Calculated properties

Q: What does Meep, on r2SCAN+U with the gap of HSE06 give for CuVO3 [R3c] (gap: HSE06, wavelength: 240, period: 100, width: 30, height: 150)?
A: The wire-grid extinction ratio (ER) at λ = 240 nm is 49.7 dB and the transmission of the wire grid at 240 nm is 39 %.